Simulation summary

Q: What does LAK give for BaCaF2Br2 in R3m?
A: The calculated E_gap is 5.3 eV.